Crystal  Symmetry  Method  Result
BaPbF$_{4}$  P4/mmm  DFT-r2SCAN  lattice mismatch strain on Si(001) (best symmetry-preserving match) 10.1 %; area of the smallest cell lattice-matched to silicon (001) to within 2% 74 Å²; misfit strain for the best simple symmetry-preserving match to Si(001) 10.1 %; ε$_{misfit}$ on Si(001) (best simple lattice match) 10.1 %
SrCu$_{2}$S$_{2}$  I4$_{1}$/amd  DFT-r2SCAN  lattice mismatch strain on Si(001) (best symmetry-preserving match) 10.4 %; area of the smallest cell lattice-matched to silicon (001) to within 2% 74 Å²; misfit strain for the best simple symmetry-preserving match to Si(001) 10.4 %; ε$_{misfit}$ on Si(001) (best simple lattice match) 10.4 %
AgGaTe2  I-42d  DFT-r2SCAN  lattice mismatch strain on Si(001) (best symmetry-preserving match) 14.5 %; area of the smallest cell lattice-matched to silicon (001) to within 2% 207 Å²; misfit strain for the best simple symmetry-preserving match to Si(001) 14.47 %; ε$_{misfit}$ on Si(001) (best simple lattice match) 14.5 %
pyrochlore-type scandium disilicate  -  DFT-r2SCAN  lattice mismatch strain on Si(001) (best symmetry-preserving match) 17.1 %; misfit strain for the best simple symmetry-preserving match to Si(001) 17.1 %; ε$_{misfit}$ on Si(001) (best simple lattice match) 17.1 %
pyrochlore yttrium dititanate  -  DFT-r2SCAN  lattice mismatch strain on Si(001) (best symmetry-preserving match) 7.9 %; misfit strain for the best simple symmetry-preserving match to Si(001) 7.9 %; ε$_{misfit}$ on Si(001) (best simple lattice match) 7.9 %
zircon-type hafnium orthosilicate  -  DFT-r2SCAN  lattice mismatch strain on Si(001) (best symmetry-preserving match) 17.0 %; area of the smallest cell lattice-matched to silicon (001) to within 2% 148 Å²; misfit strain for the best simple symmetry-preserving match to Si(001) 17.0 %; ε$_{misfit}$ on Si(001) (best simple lattice match) 15.9 %